Simulation summary

Compound & Symmetry & Method & Electronic DOS in a window of about ±0.4 eV centered on the Fermi energy [states/eV per atom] & Shear modulus (VRH average) [GPa] & Modulus of elasticity (Hill average) [GPa] & Poisson's ratio νH in the Hill approximation & Polycrystalline P-wave velocity [km s⁻¹] & Transverse wave speed cT in a polycrystalline solid [km s⁻¹] \\
\hline
orthorhombic ZrAuGa & Pnma, #62 & GGA-PBEsol & 0.391 & 73.61 & 189.5 & 0.287 & 4.681 & 2.558 \\